Calculated properties

We ran LDA on H8 Nb3 Ti1 (Pm3̄m, No. 221) and found that its electronic density of states near the Fermi level (within about 0.4 eV) is 0.336 states/eV per atom.

We ran r²SCAN on fcc Ca (Fm-3m) and found that its electronic density of states near the Fermi level (within about 0.4 eV) is 1.038 states/eV per atom.

When Li (Fm3̄m, No. 225) is calculated with PBE, the electronic density of states near the Fermi level (within about 0.4 eV) is 0.489 states/eV per atom, the G_VRH is 5.72 GPa, the VRH-averaged elastic modulus E is 15.09 GPa, the c11 is 16.44 GPa, the c12 is 12.65 GPa and the c44 is 11.47 GPa. In the lab, Li (bcc, Im-3m) shows a Young's modulus of 11.7 GPa. In the lab, Li (phase not stated) shows a shear modulus of 4.2 GPa (83 K, low reliability).

We ran PBE on V (Im-3m) and found that its electronic density of states near the Fermi level (within about 0.4 eV) is 1.571 states/eV per atom.

When C1 N3 Zr4 (Pm3̄m, No. 221) is calculated with PBE, the electronic density of states near the Fermi level (within about 0.4 eV) is 0.281 states/eV per atom.

When La1 Sr3 (Pm3̄m, No. 221) is calculated with PBEsol, the electronic density of states near the Fermi level (within about 0.4 eV) is 1.908 states/eV per atom and the highest phonon frequency at q = 0 for the cell used in the calculation is 117.3 cm⁻¹.

When theta-Al2Cu (I4/mcm) is calculated with LDA, the electronic density of states near the Fermi level (within about 0.4 eV) is 0.329 states/eV per atom.

We ran LDA on rock-salt ScS (Fm3̄m, No. 225) and found that its electronic density of states near the Fermi level (within about 0.4 eV) is 0.472 states/eV per atom.